Simulation summary

Task: estimate the r²SCAN result for an O atom (bonded to 2 In, 1 Ga and 1 Zn; 2.74 Å from the defect) at interstitial H (charge -1; as H on metal; nearest metals In at 1.9 Å, In at 1.9 Å, Ga at 2.8 Å, Ga at 2.8 Å and Zn at 3.2 Å) in amorphous InGaZnO4 (remark: such values missed their lab check; a learned potential made the glass; usually not the lowest form at this charge; includes a lasting rearrangement of the glass).
Answer: oxygen-17 quadrupolar coupling C_Q -2.37 MHz and quadrupolar asymmetry 0.17